Computed values

Within r2SCAN, Lu4PdPt3P4 (Fmm2, #42) is found to have an average distance from Pd to its 3 nearest neighbors of 2.347 Å.